Calculated properties

CsRbPtI6 (space group F-43m), -0.8% biaxial strain in the (111) plane by AM05 (remark: doubtful) => directionally averaged hole effective mass (harmonic mean) 0.861 mₑ